At the r²SCAN level, ordered Hf0.5Zr0.5Zn(210) surface (Fm-3m) shows a surface energy of 2.1 J/m2.

According to r²SCAN, Dy5Hf3N8 (R-3m) has a cell volume per atom of 13 Å³/atom.

According to r²SCAN, RhCuAl2 (Cmme) has a bulk modulus B0 of 174 GPa.

At the GGA-PBEsol level, GaTi15O32 (P-4m2) shows a cell volume per atom of 11 Å³/atom.